Simulation summary

* the reaction Ir(CH2CHCH2)3* → Ir(CH2CHCH2)2(CH2CHCH)* + H* on Ir(100): optB88-vdW//rev-vdW-DF2 (remark: the same calculation in rev-vdW-DF2 missed its lab check) activation barrier relative to the adsorbed reactant 0.60 eV, transition-state energy referenced to the vapor-phase reactant -1.19 eV
* the reaction (CH3)2NNH2* → N(CH3)2* + NH2* on Mo(110) precovered with 2.3 acac per nm², 1.75 nm² cell, acac: acetylacetonate: RPBE//rev-vdW-DF2 (remark: the layer has a lower arrangement that the search missed; the reactant is unbound in this method, so this means little) activation barrier relative to the adsorbed reactant 0.46 eV
* AlClI3(ads) → AlClI2(ads) + I(ads) on Al-terminated NiAl(100): rev-vdW-DF2 (remark: this method missed its lab check; an adsorbate has partly split) activation barrier relative to the adsorbed reactant 0.03 eV
* Rh(acac)3 → Rh(CH3C(O)CHC(CH2)O)(acac)2 + H (reactant and products adsorbed on Rh(100)), acac: acetylacetonate: optB88-vdW//rev-vdW-DF2 (remark: the same calculation in rev-vdW-DF2 missed its lab check) activation barrier relative to the adsorbed reactant 0.46 eV, transition-state energy referenced to the vapor-phase reactant -2.46 eV
* CHNH* → HCN* + H* step on a η2-CuAl(001) slab with Al/Cu termination, Miller indices referred to axes b < c < a: r2SCAN+rVV10//rev-vdW-DF2 (remark: the same calculation in rev-vdW-DF2 missed its lab check) activation barrier relative to the adsorbed reactant 1.88 eV
* cyclo[CH(SiI)CHCHCHCH]* → cyclo[CH(Si)CHCHCHCH]* + I* step on NiSi(010) (mixed Ni/Si termination, axes b < a < c): optB88-vdW//rev-vdW-DF2 (remark: the same calculation in rev-vdW-DF2 missed its lab check; the saddle has no imaginary mode on a rigid slab) activation barrier relative to the adsorbed reactant 0.34 eV
* reaction Ru(EtCp)(dmpd)* → Ru(EtCp)* + dmpd* on Ru(0001) precovered with 7.5 CO per nm², 1.59 nm² cell, dmpd: 2,4-dimethylpentadienyl: r2SCAN+rVV10//rev-vdW-DF2 (remark: the same calculation in rev-vdW-DF2 missed its lab check on clean surfaces' barriers; the barrier may be too high, as the path starts above the reactants' lowest state; DFT didn't follow the whole path) activation barrier relative to the adsorbed reactant 1.64 eV
* the reaction CCCCC* → CCC* + C2* on Al/Cu-terminated θ-CuAl2(101): rev-vdW-DF2 (remark: this method missed its lab check; the surface itself rearranges) activation barrier relative to the adsorbed reactant 1.63 eV
* SiBrCl2* → SiCl2* + Br* on the Sc/Si-terminated ScSi(010) surface (lattice constants c < a < b): optB88-vdW//rev-vdW-DF2 (remark: the same calculation in rev-vdW-DF2 missed its lab check) activation barrier relative to the adsorbed reactant 0.05 eV
* dissociation of adsorbed COOH into adsorbed CO and OH on the Al-terminated (110) surface of D0₂₃ ZrAl3: r2SCAN+rVV10//rev-vdW-DF2 (remark: the same calculation in rev-vdW-DF2 missed its lab check) activation barrier relative to the adsorbed reactant 0.93 eV
* RuF5* → RuF4* + F* on Al-terminated RuAl(100) with 14.9 Al/nm² preadsorbed, 1.07 nm² cell: optB88-vdW//rev-vdW-DF2 (remark: the same calculation in rev-vdW-DF2 missed its lab check on clean surfaces' barriers; the surface itself rearranges; it may split as it lands; the layer is metastable; further bonds break past the saddle) activation barrier relative to the adsorbed reactant 0.00 eV
* the reaction SiHBr* → SiBr* + H* on Mo/Si-terminated tetragonal MoSi2(110): r2SCAN+rVV10//rev-vdW-DF2 (remark: the same calculation in rev-vdW-DF2 missed its lab check; only an estimate, as no saddle converged) activation barrier relative to the adsorbed reactant 0.63 eV